With r2SCAN meta-GGA, we obtain for Mg1 Pd4 Sn3 (I4/mmm, No. 139) a cell volume per atom of 17.6 Å3/atom.
With r²SCAN+U, we obtain for Ba1 Co1 Np1 O6 (P312, No. 149) an average Bader charge of Ba of 1.70 e, an average Bader charge of Co of 1.51 e, an average Bader charge of Np of 2.91 e and an average Bader charge of O of -1.02 e.